Calculated properties

| compound | space group | method | remark | excess enthalpy over a mechanical mixture of Pm Pd<sub>3</sub>AgCu<sub>2</sub>Sn<sub>2</sub> and Pm Au<sub>3</sub>AgCu<sub>2</sub>Sn<sub>2</sub> [meV/atom] |
|---|---|---|---|---|
| Ag1 Au1 Cu2 Pd2 Sn2 | Pm | revPBE+SOC | doubtful: it includes the strain energy of another functional's geometry | 2.501 |